Sn₃In₄Au₄Sb (Pm) by SCAN (remark: doubtful: it includes the strain energy of another functional's geometry) => enthalpy of mixing ΔH_mix from the Amm2 end members AuInSn and AuInSb 5.598 meV/atom